Simulation summary

tetragonal Al1 I4 Li1 (space group I-4, #82), -0.5% isotropic strain within the (100) plane by Hartree-Fock+SOC (remark: without LO-TO splitting) → ω_max(Γ) 338 cm-1
rhombohedral Bi1 Rb1 S2 (space group R-3m, #166) by PBEsol → V/N 28 Å^3/atom
β-Al2TiO5, +2.4% axial strain along [010] at fixed cross-section by HSE06 → calculated direct band gap 4.957 eV
TaVGe (space group Fmmm) by PBEsol → ρ(300 K) 81 micro-ohm cm
cubic Ba2 Cr1 O6 Sb1 (space group Fm-3m, #225), +1.5% isotropic strain within the (111) plane by N12 → magnetization M 0.3 μ_B/atom
Zn2PbSeS3 (space group Cm) by PET-MAD-S 1.6+D3(BJ) (machine-learned potential) → lowest zone-center optical phonon frequency (negative if imaginary) 72.86 cm-1
tetragonal F4 Rb2 Zn1 (space group I4/mmm, #139), lattice parameters set to Rb2CdF4 values by HSEsol → calculated direct band gap 7.199 eV
cubic F6 Ir1 K1 Rb2 (space group Fm-3m, #225) by ωB97X → V/N 18 Å^3/atom
tetragonal Ag1 Cu2 Pt1 (space group P4mm, #99) by MACE-MPA-0 (machine-learned potential) → heat of formation 0.0 eV/atom
tetragonal Ag1 Ba1 F1 Se1 (space group P4/nmm, #129) by PET-OMAD-S+D3(BJ) (machine-learned potential) → lowest zone-center optical phonon frequency (negative if imaginary) 59.31 cm-1
orthorhombic Lu1 O4 Sb1 (space group Cmmm, #65) by HSE06 → conduction-band effective mass 0.30 m0
tetragonal Au6 Cd1 Pd1 (space group I4/mmm, #139), pressure: 6 GPa by PET-OMat-S (machine-learned potential) (remark: without LO-TO splitting) → ω_max(Γ) 165 cm-1